According to r²SCAN, a N self-interstitial in beta-Si$_3$N$_4$ (net spin 1 μB at charge +2 and 0 μB at charge +1) (remark: one charge would lose its carrier to a band) has a mass-weighted structural difference ΔQ = (Σ m$_i$ ΔR_i²)^½ between charge states +2 and +1 of 3.34 amu^½ Å and a maximum atomic displacement between charge states +2 and +1 of 0.40 Å. At the HISS level, Zr on Hf's site next to a vacancy of O in monoclinic HfO2 (space group P21/c) (on the O site with 3 Hf neighbours at a mean 2.08 Å, net spin 0 μB at charge +2 and 1 μB at charge +1) shows a mass-weighted structural difference ΔQ = (Σ m$_i$ ΔR_i²)^½ between charge states +2 and +1 of 3.23 amu^½ Å and a maximum atomic displacement between charge states +2 and +1 of 0.21 Å. According to HISS, a substitutional Y atom in Si-I (net spin 1 μB at charge 0 and 0 μB at charge -1) has a mass-weighted structural difference ΔQ = (Σ m$_i$ ΔR_i²)^½ between charge states 0 and -1 of 2.35 amu^½ Å and a maximum atomic displacement between charge states 0 and -1 of 0.25 Å. At the HISS level, Mg on Si's site next to Sn on Si's site in alpha-quartz SiO2 (space group P3221) (net spin 0 μB at charge 0 and 1 μB at charge -1) (remark: it has rearranged away from the named sites) shows a mass-weighted structural difference ΔQ = (Σ m$_i$ ΔR_i²)^½ between charge states 0 and -1 of 9.93 amu^½ Å and a maximum atomic displacement between charge states 0 and -1 of 0.96 Å. According to DD-r2SCAN, a Si atom occupying a N lattice site in alpha-GaN (net spin 1 μB at charge +4 and 0 μB at charge +3, in a metastable form at charge +4) (remark: it has rearranged away from the named sites; one charge is never the lowest (negative U); the same atoms are lower as another defect; an unsure charge correction) has a mass-weighted structural difference ΔQ = (Σ m$_i$ ΔR_i²)^½ between charge states +4 and +3 of 2.57 amu^½ Å and a maximum atomic displacement between charge states +4 and +3 of 0.15 Å. According to r²SCAN, a silicon divacancy in 4H-SiC (on the quasi-cubic site of Si and the quasi-cubic site of Si, net spin 2 μB at charge 0 and 3 μB at charge -1) (remark: the same atoms are lower as another defect; the spin is unsure; may be a broken-symmetry spin state) has a mass-weighted structural difference ΔQ = (Σ m$_i$ ΔR_i²)^½ between charge states 0 and -1 of 0.79 amu^½ Å and a maximum atomic displacement between charge states 0 and -1 of 0.09 Å.